DFT results

[r2SCAN] Fe2AgSbTe4 (space group Aem2), -2.4% biaxial strain parallel to (001) (remark: doubtful: it relaxed to a cell whose proportions differ from the given one's by over 8%): average volume per atom = 31.2 Å³ per atom
[MACE-MPA-0 (machine-learned potential)] Hf-Ta-Mo compound HfTa4Mo (space group Amm2): average volume per atom = 18.3 Å³ per atom
[LDA] PbSn2ZnS4 (lead tin zinc sulfide) (space group P2/m): formation energy = -0.63 eV per atom
[PBEsol+DMFT] Co-Ni-Ag compound CoNi12Ag3 (space group P4/mmm): maximum PM-phase persistent d-shell moment = 1.349 μB, maximum instantaneous local moment of a d shell = 1.758 μB, m*/m_band = 2.741
[PBEsol] Pd2F5 (palladium fluoride) (space group C2/c): average DOS within approximately ±0.4 eV of the Fermi level = 0.513 states/eV per atom
[r2SCANh] Zn4Cd2S2TeSe3 (space group Cm): calculated minimum direct band gap = 1.815 eV
[HSE12s] GdSbO4 (space group P2/c): average volume per atom = 12.8 Å³ per atom
[HSE06] Cd4HgZnTe6 (space group P3m1), +1% uniaxial strain along [0001]: mean ε_trans = -0.271 %